First-principles data

formula & symmetry & case & measured & method & remark & net magnetic moment μ [μB per atom] \\
\hline
Ni$_{5}$Cu & Cm & - & - & DFT (PBEsol) & - & 0.5 \\
potassium chromium disulfide(11$\bar{2}$0) surface & R$\bar{3}$m & 5.4 Å thick & - & DFT (PBEsol) & - & 0.5 \\
wolframite nickel(II) tungstate(001) surface & - & 4.9 Å thick & - & DFT-LDA & doubtful & 0.3 \\
LaMn$_{2}$Si$_{2}$ & I4/mmm & - & saturation moment per atom = 0.616 μB (ThCr2Si2 type, powder, 4.2 K, at 20 kOe, Faraday method) & DFT (PBEsol) & - & 0.7 \\